First-principles data

Q: What does rev-vdW-DF2 give for the reaction Rh(CH3C(O)CHC(CH2)O)(cod)* → Rh(cod)* + CH3C(O)CHC(CH2)O* on Rh(100) (cod: 1,5-cyclooctadiene) (remark: the saddle has no imaginary mode on a rigid slab; the barrier may be too low, as DFT didn't follow the whole path)?
A: The Rh-O separation at the saddle point for the dissociating bond is 2.60 Å, the Q_ads^TS (Bader, net) is -0.64 e and the ZPE correction to the forward barrier is 0.01 eV.